Computed values

When ordered Sn0.5Si0.5O2 (I-4) (on the lattice of GeSiO4) is calculated with r²SCAN (remark: doubtful), the hole effective mass (harmonic mean over directions) is 3.108 mₑ.
We ran GGA-PBEsol on Mg3ZnF8 (Immm) (remark: doubtful) and found that its hole effective mass (harmonic mean over directions) is 2.088 mₑ.
We ran PBE+D4 on Ga2AlPAs2 (I-4m2) and found that its hole effective mass (harmonic mean over directions) is 0.173 mₑ.
We ran AM05 on ordered CdS0.5Se0.5 (P-4m2) and found that its hole effective mass (harmonic mean over directions) is 0.216 mₑ.
We ran r2SCAN+D3(BJ) on 2H-SnS2 (P-3m1) (-1% biaxial strain in the (0001) plane) and found that its hole effective mass (harmonic mean over directions) is 0.594 mₑ, its E(ε) − E(0) is 2.454 meV/atom and its direction-averaged in-plane stress σip (positive for tension) is -1.728 GPa.
We ran GGA-PBEsol on Al2GaN3 (P-3m1) (remark: doubtful) and found that its hole effective mass (harmonic mean over directions) is 1.399 mₑ.
When YScGaN3 (P3m1) (-2.25% biaxial strain in the (0001) plane) is calculated with LDA, the hole effective mass (harmonic mean over directions) is 0.544 mₑ.
We ran optB88-vdW on NaNCO (R3m) (-1% biaxial strain in the (0001) plane) and found that its hole effective mass (harmonic mean over directions) is 2.344 mₑ.